formula, symmetry, case, method, remark, result
a-InGaZnO4 obtained at a quenching rate of 3 K ps⁻¹, -, "In atom (bonded to 5 O; 2.72 Å from the defect) at an O vacancy (charge 0; the missing O was bonded to 3 In and 1 Zn; nearest metals In at 1.4 Å, In at 2.0 Å, In at 2.7 Å, Zn at 2.7 Å and Ga at 3.1 Å)", LAK on r2SCAN geometries, "such values missed their lab check, which had only other elements; a learned potential made the glass; it may ionize in a larger cell", C_Q(¹¹⁵In) 193 MHz
amorphous La2O3 on amorphous HfO2, -, O atom (bonded to 3 Hf at 2.17 to 2.24 Å and 1 La at 2.50 Å; 0.8 Å into the amorphous HfO2 from the interface) in a stack, HSE06 ΔSCF, atoms' shifts narrowly missed their lab check; one small model of the interface; includes this model's interface dipole, ΔEB(O 1s) referenced to the average line position inside the a-La2O3 layer 1.34 eV
amorphous InGaO_x (In/Ga = 1/2), -, "Ga atom (bonded to 4 O at 1.80 to 1.87 Å), defect-free, quenched sample 2", DFT (r2SCAN), such values missed their lab check; a learned potential made the glass, ⁷¹Ga QCC (C_Q) -12.0 MHz; asymmetry ηQ of the quadrupole coupling tensor 0.56
diamond cubic Si, Fd-3m, "Zr_i center, in the lowest form on its migration path", hybrid DFT (HSE06), the same calculation in r2SCAN missed its lab check, "Ω_rel for q = +1 with EF at the valence-band maximum 15.7 Å³; relaxation volume at charge +1, Fermi level at the bottom of the conduction band 12.8 Å³"
"Sc-doped, O-deficient anatase TiO2 (2 Sc_Ti + 1 V_O in 8 f.u.)", -, "lowest arrangement found, stress-free, space group P1", r2SCAN+rVV10, not checked against measurements; the anatase cell is probably only metastable; the anatase cell is partly reconstructed, shortest cell length 3.406 Å; second-longest lattice constant 3.649 Å; maximum lattice parameter 10.757 Å; volume per f.u. 32.18 Å³; Δr_max from ideal atomic positions 1.34 Å
clean m-ZrO2(-111), -, "C atom (bonded to H, N and C; one of 2 alike) of intact adsorbed pyridine, coverage 0.75 per nm²", PBEsol ΔSCF on r2SCAN+rVV10 geometries, not checked against measurements, "core-level C 1s binding-energy shift (relative to C bonded to H, N and C in gaseous pyridine) -0.09 eV"
clean (0001) facet of Ru, -, "reaction HfCp2Cl2 → Hf(C5H5)2Cl* + Cl* (HfCp2Cl2 = dichlorobis(cyclopentadienyl)hafnium) at a full inhibitor layer of acetic acid (bound by AcOH → C2H3O2* + ½ H2; 7.6 per nm²), 1.57 nm² cell", optB88-vdW//r2SCAN+rVV10, "not checked against measurements; a surface atom is drawn up, over an unknown barrier; an inhibitor lifts off the surface, over an unknown barrier; from a constrained structure, not a true saddle; includes a rearrangement of the surface; the inhibitors move aside, over an unknown barrier", "ΔETS (vs. separated reactants) 3.16 eV; reaction barrier from the adsorbed state 3.76 eV; inhibitor-induced shift in transition-state energy (inhibited minus uninhibited surface, each at its best site) 4.70 eV"
NiAl, Pm-3m, "Ge solute, rich limits set by the pure elements or spontaneous vacancies, ignoring other compounds", DFT (r2SCAN), this method missed its lab check; this route is in doubt, "Ni-rich equilibrium activation enthalpy of diffusion via V_Ni, with its most stable site as the zero of energy 6.34 eV; equilibrium Ea for Al-vacancy-assisted diffusion from the ground-state site, Ni-rich 2.82 eV; equilibrium Ea for Ni-vacancy-assisted diffusion from the ground-state site, Al-rich 3.17 eV; Al-rich equilibrium activation enthalpy of diffusion via V_Al, with its most stable site as the zero of energy 3.88 eV"